Simulation summary

Q: What does HISS give for CaCo2SiGe [I4mm] (remark: without LO-TO splitting)?
A: The highest optical phonon frequency at Γ is 418 1/cm.